Calculated properties

1. ZnK4As2 (space group R-3m): DFT-PBEsol formation energy -0.46 eV per atom
2. ScYN2 (space group P4/mmm): DFT (r2SCAN) (remark: doubtful: it includes the strain energy of another functional's geometry) formation energy -2.03 eV per atom
3. VTa2Hf2C5 (space group R3m): DFT-PBEsol formation energy -0.78 eV per atom
4. FeNiSi4 (space group R-3m): PET-OMat-S (machine-learned potential) formation energy -0.35 eV per atom